Calculated properties

With DFT-r2SCAN, we obtain for WPt3 (I4/mmm) (biaxially strained by -1.5% in the (001) plane) (remark: without LO-TO splitting) a highest zone-center phonon of 198 cm⁻¹. With DFT-r2SCAN, we obtain for Y2Sc5GaN8 (P4/mmm) (remark: without LO-TO splitting) a highest zone-center phonon of 655 cm⁻¹. Calculations on L12 TiPt3 (Pm-3m) with PET-OMat-S (machine-learned potential) (remark: without LO-TO splitting) yield a highest zone-center phonon of 168 cm⁻¹. With CHGNet 0.3.0 (machine-learned potential), we obtain for RhPt2 (P-3m1) (+2.25% biaxial (0001) strain at constant perpendicular cell length) (remark: without LO-TO splitting) a highest zone-center phonon of 127 cm⁻¹.